[r2SCAN+rVV10] aluminum-doped HfO2, monoclinic P21/c polymorph, 12.5% cation-site substitution, 3.12% of O sites vacant as compensation, 0 GPa, Hf28Al4O62 quasirandom supercell, single configuration (remark: not checked against measurements): shortest pseudocubic lattice parameter = 5.023 angstrom, pseudocubic lattice parameter b_pc, with a_pc ≤ b_pc ≤ c_pc = 5.143 angstrom, longest pseudocubic lattice constant = 5.202 angstrom
[r²SCAN] antipolar o-ZrO2 (Pbca) with 6.25% Gd cation substitution compensated by 1.56% vacancies on the O sublattice, -2% biaxial strain relative to the polar phase's (001) plane, lowest-energy orientation for this phase, one Zr30Gd2O63 SQS cell (remark: not checked against measurements): shortest pseudocubic lattice parameter = 4.997 angstrom, pseudocubic lattice parameter b_pc, with a_pc ≤ b_pc ≤ c_pc = 5.186 angstrom, longest pseudocubic lattice constant = 5.297 angstrom
[r²SCAN] Al-doped, O-deficient tetragonal Hf0.5Zr0.5O2 (P42/nmc) with Al on 6.25% of cation sites and compensating vacancies on 1.56% of O sites, -1% biaxial strain relative to the polar phase's (001) plane, lowest-energy orientation for this phase, one Hf15Zr15Al2O63 SQS cell (remark: not checked against measurements): shortest pseudocubic lattice parameter = 4.980 angstrom, pseudocubic lattice parameter b_pc, with a_pc ≤ b_pc ≤ c_pc = 5.100 angstrom, longest pseudocubic lattice constant = 5.208 angstrom
[GGA-PBEsol] polar Pca2₁ phase of HfO2 with 3.12 cat.% Ba and compensating vacancies on 1.56% of O sites, -2% biaxial strain relative to the polar phase's (001) plane, lowest-energy orientation for this phase, one Hf31BaO63 SQS cell (remark: not checked against measurements): shortest pseudocubic lattice parameter = 4.920 angstrom, pseudocubic lattice parameter b_pc, with a_pc ≤ b_pc ≤ c_pc = 5.144 angstrom, longest pseudocubic lattice constant = 5.267 angstrom
[GGA-PBEsol] Hf0.5Zr0.5O2:Gd,F (P21/c monoclinic) with 3.12% cation-site Gd and 1.56% anion-site F, 0 GPa, Zr16Hf15GdO63F quasirandom supercell, single configuration (remark: not checked against measurements): shortest pseudocubic lattice parameter = 5.128 angstrom, pseudocubic lattice parameter b_pc, with a_pc ≤ b_pc ≤ c_pc = 5.203 angstrom, longest pseudocubic lattice constant = 5.295 angstrom
[DFT-LDA] antipolar o-Hf0.5Zr0.5O2 (Pbca) with 6.25% Sc cation substitution compensated by 1.56% vacancies on the O sublattice, 0% biaxial strain relative to the polar phase's (111) plane, lowest-energy orientation for this phase, one Hf15Zr15Sc2O63 SQS cell (remark: not checked against measurements): shortest pseudocubic lattice parameter = 4.972 angstrom, pseudocubic lattice parameter b_pc, with a_pc ≤ b_pc ≤ c_pc = 5.035 angstrom, longest pseudocubic lattice constant = 5.182 angstrom
[r2SCAN+rVV10] monoclinic (P21/c) Hf0.5Zr0.5O2, clamped to the polar phase's (001) plane at +2% biaxial strain, in its own lowest orientation, one quasi-random Hf16Zr16O64 cell (remark: not checked against measurements): shortest pseudocubic lattice parameter = 5.135 angstrom, pseudocubic lattice parameter b_pc, with a_pc ≤ b_pc ≤ c_pc = 5.141 angstrom, longest pseudocubic lattice constant = 5.355 angstrom
[GGA-PBEsol] t-ZrO2 (P42/nmc), in-plane cell vectors of the polar phase's (001) plane scaled by -1% biaxial strain, own orientation of lowest energy (remark: not checked against measurements): shortest pseudocubic lattice parameter = 5.000 angstrom, pseudocubic lattice parameter b_pc, with a_pc ≤ b_pc ≤ c_pc = 5.085 angstrom, longest pseudocubic lattice constant = 5.204 angstrom
[GGA-PBEsol] Er-doped, O-deficient tetragonal ZrO2 (P42/nmc) with Er on 6.25% of cation sites and compensating vacancies on 1.56% of O sites, 0 GPa, Zr30Er2O63 quasirandom supercell, single configuration (remark: not checked against measurements): shortest pseudocubic lattice parameter = 5.083 angstrom, pseudocubic lattice parameter b_pc, with a_pc ≤ b_pc ≤ c_pc = 5.089 angstrom, longest pseudocubic lattice constant = 5.159 angstrom
[r2SCAN+rVV10] HfO2 with the monoclinic P21/c structure and dual cation substitution by In (12.5%) and Ta (12.5%), 0 GPa, Hf24In4Ta4O64 quasirandom supercell, single configuration (remark: not checked against measurements): shortest pseudocubic lattice parameter = 5.084 angstrom, pseudocubic lattice parameter b_pc, with a_pc ≤ b_pc ≤ c_pc = 5.178 angstrom, longest pseudocubic lattice constant = 5.252 angstrom
[r2SCAN+rVV10] antipolar Pbca phase of Hf0.5Zr0.5O2 with Sc and Ta substituted on 3.12% and 3.12% of the cation sites, respectively, 0 GPa, Hf15Zr15ScTaO64 quasirandom supercell, single configuration (remark: not checked against measurements): shortest pseudocubic lattice parameter = 5.005 angstrom, pseudocubic lattice parameter b_pc, with a_pc ≤ b_pc ≤ c_pc = 5.061 angstrom, longest pseudocubic lattice constant = 5.233 angstrom
[r²SCAN] antipolar orthorhombic (Pbca) HfO2 with Nd on 6.25% of the cation sites and compensating vacancies on 1.56% of the O sites, stress-free, one quasi-random Hf30Nd2O63 cell (remark: not checked against measurements): shortest pseudocubic lattice parameter = 5.051 angstrom, pseudocubic lattice parameter b_pc, with a_pc ≤ b_pc ≤ c_pc = 5.100 angstrom, longest pseudocubic lattice constant = 5.255 angstrom
[DFT-LDA] polar Pca2₁ phase of ZrO2 with 3.12 cat.% Sr and compensating vacancies on 1.56% of O sites, +3% biaxial strain relative to the polar phase's (111) plane, lowest-energy orientation for this phase, one Zr31SrO63 SQS cell (remark: not checked against measurements): shortest pseudocubic lattice parameter = 5.087 angstrom, pseudocubic lattice parameter b_pc, with a_pc ≤ b_pc ≤ c_pc = 5.098 angstrom, longest pseudocubic lattice constant = 5.268 angstrom
[r²SCAN] tetragonal (P42/nmc) ZrO2 with C on 6.25% of the cation sites, stress-free, one quasi-random Zr30C2O64 cell (remark: not checked against measurements; the tetragonal cell is distorted, and is tetragonal only on average): shortest pseudocubic lattice parameter = 5.111 angstrom, pseudocubic lattice parameter b_pc, with a_pc ≤ b_pc ≤ c_pc = 5.115 angstrom, longest pseudocubic lattice constant = 5.217 angstrom
[r2SCAN+rVV10] antipolar o-ZrO2 (Pbca) with 18.8% La cation substitution compensated by 4.69% vacancies on the O sublattice, 0 GPa, Zr26La6O61 quasirandom supercell, single configuration (remark: not checked against measurements): shortest pseudocubic lattice parameter = 5.173 angstrom, pseudocubic lattice parameter b_pc, with a_pc ≤ b_pc ≤ c_pc = 5.199 angstrom, longest pseudocubic lattice constant = 5.304 angstrom
[GGA-PBEsol] monoclinic (P21/c) HfO2 with uncompensated vacancies on 6.25% of the O sites, stress-free, Hf32O60 cell (remark: not checked against measurements): shortest pseudocubic lattice parameter = 5.082 angstrom, pseudocubic lattice parameter b_pc, with a_pc ≤ b_pc ≤ c_pc = 5.182 angstrom, longest pseudocubic lattice constant = 5.230 angstrom
[GGA-PBEsol] HfO2 with the monoclinic P21/c structure and dual cation substitution by Al (6.25%) and Nb (6.25%), 0% biaxial strain relative to the polar phase's (001) plane, lowest-energy orientation for this phase, one Hf28Al2Nb2O64 SQS cell (remark: not checked against measurements): shortest pseudocubic lattice parameter = 4.980 angstrom, pseudocubic lattice parameter b_pc, with a_pc ≤ b_pc ≤ c_pc = 5.230 angstrom, longest pseudocubic lattice constant = 5.231 angstrom
[r2SCAN+rVV10] Si:HfO2, tetragonal P42/nmc, 12.5% cation-site substitution, dopants ordered into adjacent cation planes in turn perpendicular to the polar-phase c axis, variable-cell relaxation to zero stress, Hf28Si4O64 supercell (remark: not checked against measurements; the tetragonal cell is distorted, and is tetragonal only on average): shortest pseudocubic lattice parameter = 4.993 angstrom, pseudocubic lattice parameter b_pc, with a_pc ≤ b_pc ≤ c_pc = 4.995 angstrom, longest pseudocubic lattice constant = 5.214 angstrom
[r²SCAN] ZrO2:La,Ce (P21/c monoclinic), La on 12.5% and Ce on 6.25% of cation sites, compensating vacancies on 3.12% of O sites, 0 GPa, Zr26La4Ce2O62 quasirandom supercell, single configuration (remark: not checked against measurements): shortest pseudocubic lattice parameter = 5.249 angstrom, pseudocubic lattice parameter b_pc, with a_pc ≤ b_pc ≤ c_pc = 5.297 angstrom, longest pseudocubic lattice constant = 5.394 angstrom
[r²SCAN] calcium-doped HfO2, monoclinic P21/c polymorph, 3.12% cation-site substitution, 1.56% of O sites vacant as compensation, 0% biaxial strain relative to the polar phase's (001) plane, lowest-energy orientation for this phase, one Hf31CaO63 SQS cell (remark: not checked against measurements): shortest pseudocubic lattice parameter = 5.034 angstrom, pseudocubic lattice parameter b_pc, with a_pc ≤ b_pc ≤ c_pc = 5.251 angstrom, longest pseudocubic lattice constant = 5.290 angstrom
[DFT-LDA] Pbcn-phase HfO2 with Te substituting 3.12% of the cations, 0 GPa, Hf31TeO64 quasirandom supercell, single configuration (remark: not checked against measurements): shortest pseudocubic lattice parameter = 4.891 angstrom, pseudocubic lattice parameter b_pc, with a_pc ≤ b_pc ≤ c_pc = 5.157 angstrom, longest pseudocubic lattice constant = 5.648 angstrom
[r²SCAN] t-phase HfO2 (space group P42/nmc) with 3.12 cation% La and 3.12 cation% Nb, 0 GPa, Hf30LaNbO64 quasirandom supercell, single configuration (remark: not checked against measurements; the tetragonal cell is distorted, and is tetragonal only on average): shortest pseudocubic lattice parameter = 5.084 angstrom, pseudocubic lattice parameter b_pc, with a_pc ≤ b_pc ≤ c_pc = 5.101 angstrom, longest pseudocubic lattice constant = 5.242 angstrom
[GGA-PBEsol] t-phase HfO2 (space group P42/nmc) with 3.12 cation% Gd and 3.12 cation% Ta, 0 GPa, Hf30GdTaO64 quasirandom supercell, single configuration (remark: not checked against measurements): shortest pseudocubic lattice parameter = 5.064 angstrom, pseudocubic lattice parameter b_pc, with a_pc ≤ b_pc ≤ c_pc = 5.065 angstrom, longest pseudocubic lattice constant = 5.178 angstrom
[DFT-LDA] polar orthorhombic (Pca21) HfO2 with Ti on 6.25% of the cation sites, clamped to the polar phase's (001) plane at -3% biaxial strain, in its own lowest orientation, one quasi-random Hf30Ti2O64 cell (remark: not checked against measurements): shortest pseudocubic lattice parameter = 4.809 angstrom, pseudocubic lattice parameter b_pc, with a_pc ≤ b_pc ≤ c_pc = 5.015 angstrom, longest pseudocubic lattice constant = 5.223 angstrom